## dimerized Si(100)-(2×1) slab with one Si–NH2 and one Si–H bond per dimer (all Si–NH2 on the same side of the row), band of the wag of NH2 bonded to Si (mixed with the Si-N stretch of NH2 bonded to Si; 2 modes per cell) at the reacting site after the step N-H* + HfCl4 → N-HfCl3* + HCl, cell area 1.2 nm²
rev-vdW-DF2 results
remark: the product may have lower forms
harmonic wavenumber (intensity-weighted mean): 483 cm-1